Simulation summary

SrSe (#225), shear strain of +3.6% between the [001] and [110] directions
functional: HSE06@PBE
calculated band gap: 2.93 eV
experiment: unstrained SrSe (NaCl type, Fm-3m): optical gap = 3.73 eV (300 K, absorption edge)

ZnSeO4 (#62), at the lattice parameters of ZnSO4
functional: HSE03
calculated band gap: 4.02 eV

GeSi3 (#160), (0001) in-plane biaxial strain of +4.5%, no out-of-plane cell relaxation
functional: GFN1-xTB (tight binding)
calculated band gap: 0.39 eV

Cd2K4CS2 (#123), pressurized to 1.5 GPa
functional: PBEsol
calculated band gap: 0.00 eV